DFT results

Calculations on the tetragonal SnCdRb₂Te₄(1 0 0) surface (I-42m, No. 121) (4.4 Å thin film) with HISS yield an electron affinity of 3.36 eV. Calculations on a sheet of ZrPtSSe3 (Pm) (3 layers) with LDA (remark: doubtful) yield an electron affinity of 5.11 eV. Calculations on the orthorhombic ordered Cd₀.₅Zn₀.₅S(1 1 0) surface (Pmn2₁, No. 31) (10.2 Å thin film) with r²SCAN+rVV10+SOC yield an electron affinity of 3.99 eV. With HSE06, we obtain for the tetragonal NbVO₄(0 0 1) surface (I4₁/a, No. 88) (10.1 Å thin film) an electron affinity of 3.90 eV. Calculations on the monoclinic PdCsTe(0 1 0) surface (C2/m, No. 12) (9.1 Å thin film) with LDA yield an electron affinity of 4.06 eV. With TASK, we obtain for an atomically thin sheet of triclinic NbSe₂Cl₂ (P-1, No. 2) (1L nanosheet) an electron affinity of 3.77 eV. With r²SCAN+SOC, we obtain for the rhombohedral ordered Ga₁.₅Al₀.₅NP(11-20) surface (R3m, No. 160) (8.8 Å thin film) an electron affinity of 4.47 eV. With HISS, we obtain for an atomically thin sheet of triclinic V₂NiF₁₂ (P-1, No. 2) (2L) an electron affinity of 6.77 eV. Calculations on the tetragonal calcium wolframate(1 0 0) surface (I4₁/amd, No. 141) (3.7 Å thin film) with HSE06 yield an electron affinity of 2.36 eV. With PBEsol, we obtain for the (11-20) surface of BaRhBiO6 (P312) (10.8 Å film) an electron affinity of 5.86 eV. With r2SCAN, we obtain for the monoclinic CdBa₂B₂O₆(1 0 0) surface (C2/m, No. 12) (8.5 Å thin film) an electron affinity of 1.14 eV. Calculations on the cubic Cs₂GeBr₆(1 1 0) surface (Fm-3m, No. 225) (15.1 Å thin film) with HSE03 yield an electron affinity of 5.00 eV.